{"compound": "MgZn3Se4 (magnesium zinc selenide)", "space_group": "P-43m, #215", "system": "C atom occupying a Zn lattice site, chemically ordered alloy, elemental reservoirs (Δμi = 0 for all species)", "method": "HSE06", "remark": "not checked against measurements", "formation energy at the VBM for charge state -3 [eV]": 14.11}
{"compound": "YAG (yttrium aluminium garnet)", "space_group": "Ia-3d, #230", "system": "Rh atom occupying an Al lattice site, Wyckoff 16a site with 6 O neighbours, mean distance 1.92 Å, chemical potentials set to the elemental phases", "method": "HSE06", "remark": "a hybrid suits this metal reservoir poorly; not checked against measurements", "formation energy at the VBM for charge state -2 [eV]": 16.21}
{"compound": "c-boron monophosphide", "system": "vanadium atom occupying a B lattice site, growth conditions chosen to minimise the dopant's formation energy, chemical potentials of -1.72 eV (V) and -0.84 eV (B) referenced to the elements", "method": "r2SCAN with HSE06 band edges", "remark": "the defect may not keep this charge in a larger cell; not checked against measurements", "formation energy at the VBM for charge state +2 [eV]": 4.42}
{"compound": "orthorhombic strontium bismuth tantalum oxide", "space_group": "Cmc21, #36", "system": "Ru atom occupying a Bi lattice site, growth conditions chosen to minimise the dopant's formation energy, chemical potentials of 0 eV (Ru) and -0.68 eV (Bi) referenced to the elements", "method": "r2SCAN with HSE06 band edges", "remark": "not checked against measurements", "formation energy at the VBM for charge state +4 [eV]": -4.75, "formation energy at the VBM for charge state +3 [eV]": -3.60, "formation energy at the VBM for charge state +2 [eV]": -2.24, "formation energy at the VBM for charge state +1 [eV]": -0.29, "formation energy at the VBM for charge state 0 [eV]": 2.12, "formation energy at the VBM for charge state -1 [eV]": 5.20}
{"compound": "cubic zinc(II) sulfide", "system": "Re atom occupying a Zn lattice site, μ_Re − μ_Re(elemental) = 0 eV, μ_Zn − μ_Zn(elemental) = 0 eV", "method": "r2SCAN with HSE06 band edges", "remark": "the defect may not keep this charge in a larger cell; not checked against measurements", "formation energy at the VBM for charge state -2 [eV]": 11.60}
{"compound": "rocksalt lead sulphide", "system": "Ga atom occupying a Pb lattice site, growth conditions chosen to minimise the dopant's formation energy, chemical potentials of -0.21 eV (Ga) and 0 eV (Pb) referenced to the elements", "method": "r2SCAN+rVV10 with HSE06 band edges", "remark": "not checked against measurements", "formation energy at the VBM for charge state +1 [eV]": 0.30, "formation energy at the VBM for charge state -1 [eV]": 1.63, "midgap formation energy [eV]": 0.71}
{"compound": "BiSbTe3", "space_group": "P2/m, #10", "system": "Cd atom occupying a Sb lattice site, ordered phase of the alloy, optimal growth conditions for incorporation, chemical potentials of -1.03 eV (Cd) and -0.33 eV (Sb) relative to their elemental references", "method": "r2SCAN+rVV10 with HSE06 band edges", "remark": "an unsure finite-size correction; not checked against measurements", "formation energy at the VBM for charge state -1 [eV]": 0.43, "midgap formation energy [eV]": 0.13}
{"compound": "Mg3CdTe4", "space_group": "P-43m", "system": "As on Cd's site, an ordered alloy, in the growth that favours it most, with chemical potentials relative to the elements of 0 eV for As and -0.94 eV for Cd", "method": "r2SCAN+rVV10 with HSE06 band edges", "remark": "not checked against measurements", "formation energy at the VBM for charge state +1 [eV]": 0.12, "formation energy at the VBM for charge state 0 [eV]": 1.75, "formation energy at the VBM for charge state -1 [eV]": 3.80, "formation energy at the VBM for charge state -2 [eV]": 6.58, "midgap formation energy [eV]": 1.50}
{"compound": "MgZnO2 (magnesium zinc oxide)", "space_group": "Pmc21, #26", "system": "B atom occupying an O lattice site, ordered alloy, Wyckoff position 2a, neighbors: 2 Mg + 2 Zn, mean distance 1.98 Å, optimal growth conditions for incorporation on this site, element-referenced chemical potentials B: -2.01 eV, O: -3.28 eV", "method": "r2SCAN with HSE06 band edges", "remark": "the host itself is unstable; the chemical potentials are unsure; not checked against measurements", "formation energy at the VBM for charge state +2 [eV]": -0.01, "formation energy at the VBM for charge state +1 [eV]": 2.85}
{"compound": "HfZrO4", "space_group": "P21", "system": "K on Hf's site, an ordered alloy, in the growth that favours it most, with chemical potentials relative to the elements of -2.19 eV for K and -9.21 eV for Hf", "method": "r2SCAN with HSE06 band edges", "remark": "not checked against measurements", "formation energy at the VBM for charge state +3 [eV]": 3.88, "formation energy at the VBM for charge state +2 [eV]": 3.76, "formation energy at the VBM for charge state +1 [eV]": 4.58, "formation energy at the VBM for charge state 0 [eV]": 5.76, "formation energy at the VBM for charge state -1 [eV]": 6.83, "formation energy at the VBM for charge state -3 [eV]": 9.93}
{"compound": "hafnon (hafnium(IV) silicate)", "system": "Au atom occupying a Hf lattice site, growth conditions chosen to minimise the dopant's formation energy, chemical potentials of 0 eV (Au) and -9.45 eV (Hf) referenced to the elements", "method": "r2SCAN with HSE06 band edges", "remark": "not checked against measurements", "formation energy at the VBM for charge state -3 [eV]": 15.43, "midgap formation energy [eV]": 3.28}
{"compound": "GaAl3P4 (gallium aluminum phosphide)", "space_group": "P-43m, #215", "system": "Na atom occupying a Ga lattice site, ordered phase of the alloy, optimal growth conditions for incorporation, chemical potentials of -0.71 eV (Na) and -0.74 eV (Ga) relative to their elemental references", "method": "r2SCAN with HSE06 band edges", "remark": "not checked against measurements", "formation energy at the VBM for charge state 0 [eV]": 3.25, "formation energy at the VBM for charge state -2 [eV]": 5.01, "midgap formation energy [eV]": 2.70}